Simulation summary

Formula  Space group  System  Theory  Remark  Result
monoclinic CdHg2S3  Cm  neutral Hg-on-S antisite (Hg_{S}) (next to 1 Cd and 3 Hg), 30-atom simulation cell  HISS+SOC  -  computed max. energy gap near E_F 1.726 eV
monoclinic HgZn4SeTe4  Cm  -  DFT (PBEsol)  -  shear sound speed (polycrystalline) 1.883 km/s; Debye temperature Θ_D from the average sound velocity 206.8 K
trigonal Sc2ZrN3 (11-20) surface  P-3m1  d_slab = 9.5 Å  HSE12s  -  electronic density of states near the Fermi level (within about 0.2 eV) 0.231 states/eV per atom
orthorhombic Ba5Ca (110) surface  Amm2  d_slab = 9.1 Å  HSE06 hybrid DFT  -  electronic density of states near the Fermi level (within about 0.2 eV) 1.244 states/eV per atom
orthorhombic BiAlO3 (001) surface  Pcca  d_slab = 9.8 Å  HSE06 hybrid DFT  -  ⟨d_NN⟩ 1.835 Å; height difference between the highest and lowest nuclei in the film 7.778 Å; minimum atomic pair distance r_min 1.702 Å
tetragonal Ti3MoNi2 (110) surface  P4/mmm  d_slab = 6.6 Å  DFT (PBEsol)  -  E_vac − E_F 4.4 eV
monoclinic SiS2  P21/c  Mo substitutional on Si (Mo_{Si}), substituted fraction x = 1/12  DFT-LDA  -  cell spin magnetic moment 0.000 Bohr magnetons; largest local magnetic moment (spin contribution) 0.000 Bohr magnetons
monoclinic La5Ga2  C2/c  -  DFT (PBEsol)  -  electronic density of states near the Fermi level (within about 0.4 eV) 1.208 states/eV per atom
rhombohedral Rh2NiAl4  R-3m  -  r2SCAN meta-GGA  -  electronic density of states near the Fermi level (within about 0.4 eV) 0.305 states/eV per atom
tetragonal TiPd2Zn  I4/mmm  Zr substitutional on Ti (Zr_{Ti}), substituted fraction x = 1/8  r2SCAN+rVV10  doubtful: the average over energy may be far from the value at the Fermi level itself, and can even change the other way  electronic density of states near the Fermi level (within about 0.4 eV) 0.689 states/eV per atom
rhombohedral Ir (10-11) surface  R-3m  d_slab = 11.7 Å  HISS  -  electronic density of states near the Fermi level (within about 0.2 eV) 0.815 states/eV per atom
orthorhombic AlB2PAs2  Imm2  neutral P-on-As antisite (P_{As}), 30-atom supercell, elemental reference states  vdW-DF-C09  doubtful: it includes the strain energy of another functional's geometry  defect formation enthalpy ΔH_f -0.5 eV
orthorhombic Sn2Si2CGe3  Cmm2  -  PET-OMat-S (machine-learned potential)  -  bulk modulus B_0 70 GPa
tetragonal Pt5GaBi  P4/mmm  Sb substitutional on Bi (Sb_{Bi}), substituted fraction x = 1/4  DFT (PBEsol)  -  electronic density of states near the Fermi level (within about 0.4 eV) 0.381 states/eV per atom
trigonal Hf4Se7Te  P3m1  P substitutional on Se (P_{Se}) (site 4 of 7), substituted fraction x = 1/21  r2SCAN+D3(BJ)  doubtful: the average over energy may be far from the value at the Fermi level itself, and can even change the other way  electronic density of states near the Fermi level (within about 0.4 eV) 0.152 states/eV per atom
Sc2HfN3  P-3m1  neutral Sc vacancy, 24-atom cell  r2SCAN meta-GGA  -  mean outward NN displacement Δr around the defect 0.114 Å; maximum change in position of a host atom 0.120 Å